Simulation summary

Compound & Case & Functional & Remark & Result \\
\hline
H-covered Cu(110) at a coverage of 2.8 H atoms/nm², starting from the clean surface & reaction H(g) → H(surface), cell area 0.72 nm² & r²SCAN+rVV10 & this method missed its lab check & coverage-averaged reaction energy, 0 → this coverage -2.64 eV \\
Sc/Mo co-doped tetragonal ZrO2 (P42/nmc) with 6.25% Sc and 3.12% Mo on the cation sites & zero pressure, one Zr29Sc2MoO64 SQS & DFT-r2SCAN & the same calculation in r2SCAN+rVV10 missed its lab check & one third of the trace of the static dielectric tensor at fixed strain 47.8; lowest principal clamped static permittivity ε^S 19.5; intermediate principal component of the static permittivity tensor (clamped) 60.9; highest principal component of the static clamped-strain permittivity 63.1 \\
gaseous Si(NMe2)2(OMe) & name: bis(dimethylamido)(methoxo)silicon & B2GP-PLYP-D3(BJ)//ωB97X-D3(BJ) & not checked against measurements & IE_v 6.67 eV; IE_ad 5.20 eV; vertical electron affinity 0.20 eV; EA (adiabatic) 0.98 eV; VDE (anion) 1.89 eV \\
one Li atom on free-standing graphene with a divacancy & where it lands & r²SCAN+rVV10 & - & QB(Li) 0.92 e; Hirshfeld spin moment of Li 0.00 μB; net magnetic moment (spin) 0 μB; shortest lithium–carbon distance 2.26 angstrom \\
a-SiO2 (4.1 OH/nm²) & C atom (in C8H18MoN2; bonded to 3 H and C; one of 6 alike) of the adsorbed product of the step O-H* + O-Mo(NtBu)2(NMe2)* → (O)2Mo(NtBu)2* + HNMe2 (earlier: Mo(NtBu)2(NMe2)2 binds at O-H and loses NMe2 as HNMe2), areal coverage of 0.69 per square nanometer & r²SCAN on r²SCAN+rVV10 geometries & one small patch, and a learned potential made the glass; the surface is metastable, as it has a lower form; the product may have lower forms & Bader atomic charge q(C) in the electronic ground state 0.05 e; net Bader charge of the core-ionized carbon atom, core-hole charge included -1.11 e; extra electrons in the adsorbate's Bader volumes with the core hole relative to the ground state (overestimate of charge transfer) 0.10; CLS_max − CLS_min for C 1s over like atoms (initial state) 0.60 eV \\
the reaction HCOOH* → CHOH* + O* on Ru(0001) precovered with 1.3 PhEt per nm² & 1.59 nm² cell, PhEt: ethylbenzene & harmonic transition-state theory on r²SCAN+rVV10//rev-vdW-DF2 & the same calculation in rev-vdW-DF2 missed its lab check on clean surfaces' barriers; an adsorbed state may be short-lived & log10 of the reverse rate coefficient in s⁻¹ per surface site at 300 °C, for unit coverages of the reacting species 3.6 \\
anatase TiO2 & (100) film at 0% biaxial strain, space group I41/amd & r²SCAN+rVV10 & not checked against measurements & mean titanium–ligand distance 1.945 angstrom; shortest Ti–ligand distance 1.929 angstrom; effective CN of Ti atoms 6; maximum displacement d_max of Ti from its ideal site 0.00 angstrom; maximum displacement d_max of O from its ideal site 0.00 angstrom \\
CoCl2/H2 thermal ALD process for Co on Co(0001) & doses: 10 Pa for 2 s then 100 Pa for 10 s, with 5 s purges & a mean-field microkinetic model on r²SCAN+rVV10//rev-vdW-DF2 (worse than guessing on published processes) & this model missed its lab check; growth may be false or begin too cold, as the functionals may put it too far downhill; self-limited growth & net GPC (Co, 400 °C) 0.44 atoms/nm² \\
Pb substitutional at the Se site of freestanding single-layer 2H-WSe2 & - & rev-vdW-DF2 & a lower bound, as the guest's own compounds aren't counted; not checked against measurements & formation energy of the neutral defect under W-rich conditions, with μ_Pb referenced to fcc Pb 2.16 eV; formation energy of the neutral defect under Se-rich conditions, with μ_Pb referenced to fcc Pb 2.90 eV \\
reaction Rh(cod)(Cp)* + H* → Rh(cod)* + CpH* on Rh(211) & cod: 1,5-cyclooctadiene & r²SCAN+rVV10//rev-vdW-DF2 & the same calculation in rev-vdW-DF2 missed its lab check; the saddle is only one stage's, and another may be higher; a lower path, on which other bonds change too, may exist; DFT didn't follow the whole path; the slab's lower magnetic state isn't used & activation barrier with respect to the separately adsorbed reactants 0.98 eV \\
gaseous InMe(OiPr)⁺ & singlet, cation of: isopropoxo(methyl)indium & ωB97X-D3(BJ) & - & zero-point energy 3.660 eV \\
decomposition of Al(CH3CH(CH2)CH3)2Br* to Al(CH3CH(CH2)CH3)Br* and CH3CH(CH2)CH3* on the Al/Sc-terminated (111) surface of Al3Sc & - & harmonic transition-state theory on r²SCAN+rVV10//rev-vdW-DF2 & the same calculation in rev-vdW-DF2 missed its lab check on barriers & base-10 logarithm of the forward reaction rate constant in s⁻¹ at 200 °C 5.7; base-10 logarithm of the forward reaction rate constant in s⁻¹ at 300 °C 6.9; base-10 logarithm of the forward reaction rate constant in s⁻¹ at 400 °C 7.7; log10 of the reverse rate coefficient in s⁻¹ per surface site at 300 °C, for unit coverages of the reacting species 5.5; log₁₀ of the surface reaction probability per collision from the gas phase at 300 °C 0.0 \\